Calculated properties

monoclinic Cu10 Hg3 Pb5 S20 Zn2 [C2], (31$\bar{2}$) surface plane by r²SCAN => specific surface energy 0.33 J m-2
tetragonal Hf1 Si1 V1 [P4/nmm], (110) surface plane by r²SCAN => specific surface energy 2.55 J m-2
orthorhombic Ag2 Ge1 Se4 Sr1 [I222], (010) surface plane by r2SCAN+rVV10 => specific surface energy 0.39 J m-2
rhombohedral Al1 Fe5 Mn2 [R$\bar{3}$m], (12$\bar{3}$8) surface plane by r²SCAN => specific surface energy 2.10 J m-2
hexagonal Ga2 Ni3 Tm1 [P6/mmm], (11$\bar{2}$1) surface plane, no spin by r²SCAN => specific surface energy 1.77 J m-2
monoclinic Bi3 In1 O36 Ta12 [Cm], (010) surface plane by r²SCAN (remark: perhaps lowered by a distortion) => specific surface energy 0.84 J m-2
trigonal Ge1 In1 Se3 [P$\bar{3}$1m], (0001) surface plane by r2SCAN+rVV10 => specific surface energy 0.14 J m-2
triclinic Ag8 Ge4 Hg3 O16 W1 [P1], (1$\bar{1}$0) surface plane by r²SCAN => specific surface energy 0.09 J m-2
Cu(IO3)2 [P21], (011) surface by r2SCAN+U => specific surface energy 0.45 J m-2
MnPt6Zn5 [Cmmm], (032) surface by r²SCAN => specific surface energy 1.77 J m-2
monoclinic Bi2 In1 Na3 [P2$_{1}$/c], (111) surface plane by r2SCAN+rVV10 (remark: perhaps lowered by a distortion) => specific surface energy 0.46 J m-2
rhombohedral Co3 Ru4 [R$\bar{3}$m], (02$\bar{2}$1) surface plane by r²SCAN => specific surface energy 2.54 J m-2
orthorhombic B6 C1 Li1 [Amm2], (120) surface plane by r2SCAN+rVV10 => specific surface energy 3.38 J m-2
chalcopyrite ZnSnP2 [I-42d], (111) surface by r2SCAN+rVV10 (remark: may be polar) => specific surface energy 1.11 J m-2
monoclinic F8 O40 Ti7 Tl8 W8 Zr1 [Cm], (11$\bar{1}$) surface plane by r²SCAN => specific surface energy 0.60 J m-2
tetragonal Pd2 Si2 U1 [I4/mmm], (102) surface plane by r²SCAN => specific surface energy 1.52 J m-2
hexagonal Ca1 Cu3 Pd2 [P6/mmm], (21$\bar{3}$0) surface plane by r²SCAN => specific surface energy 1.43 J m-2
α-arsenic(II) sulfide, (010) surface plane by r2SCAN+rVV10 => specific surface energy 0.18 J m-2
monoclinic Al1 Ga3 N4 [Cm], (010) surface plane by r²SCAN => specific surface energy 2.09 J m-2
orthorhombic Ca1 Sn1 Sr1 [Pnma], (101) surface plane by r²SCAN => specific surface energy 0.69 J m-2
Nb3GaN [Cmcm], (130) surface by r²SCAN => specific surface energy 1.76 J m-2
triclinic Ni7 Pd1 Si8 [P$\bar{1}$], (1$\bar{1}$0) surface plane, no spin by PBEsol => specific surface energy 1.89 J m-2
orthorhombic Fe1 Ir2 [Immm], (013) surface plane by r²SCAN => specific surface energy 2.19 J m-2
tetragonal B2 Cr3 [P4/mbm], (201) surface plane, no spin by r²SCAN => specific surface energy 3.22 J m-2
cubic Ag1 Cu7 [Fm$\bar{3}$m], (100) surface plane by r²SCAN => specific surface energy 1.52 J m-2
HfZr2N [C2221], (221) surface by r²SCAN => specific surface energy 2.19 J m-2
tetragonal Al1 Ca2 P3 Pt7 [I$\bar{4}$m2], (116) surface plane by r²SCAN => specific surface energy 1.09 J m-2
Ca3MgTe4 [Cmmm], (201) surface by r2SCAN+rVV10 => specific surface energy 0.43 J m-2
orthorhombic Cd2 Dy1 Pd1 [Cmcm], (112) surface plane by r²SCAN => specific surface energy 1.08 J m-2
orthorhombic Nb1 Rb3 Se2 Te2 [Pnma], (210) surface plane by r2SCAN+rVV10 => specific surface energy 0.28 J m-2
tetragonal P1 Zr3 [P4$_{2}$/n], (211) surface plane by r²SCAN => specific surface energy 1.87 J m-2
monoclinic Bi2 Br3 I6 Rb3 [P2$_{1}$/c], (100) surface plane by r2SCAN+rVV10 => specific surface energy 0.19 J m-2